Computed values

Task: estimate the harmonic transition-state theory on RPBE//rev-vdW-DF2 result for the reaction Ru(acac)3* → Ru(CH3C(O)CHC(CH2)O)(acac)2* + H* on Ru(0001) precovered with 5.7 NH per nm² (1.59 nm² cell, acac: acetylacetonate) (remark: any barrier to entering the layer is left out; may be too fast, as any rise to the separated fragments isn't counted).
Answer: log10 of the reaction probability per collision from the gas (300 °C, if the layer doesn't block it) -32.7

Task: estimate the harmonic transition-state theory on RPBE//rev-vdW-DF2 result for the surface step (CH₃)₂NNH₂* → N(CH₃)₂* + NH₂* on Mo (110) precovered by 2.3 (Cp) per nm² (1.75 nm² surface supercell) (remark: any barrier to entering the layer is left out; may be too fast, as any rise to the separated fragments isn't counted).
Answer: log10 of the reaction probability per collision from the gas (300 °C, if the layer doesn't block it) -11.4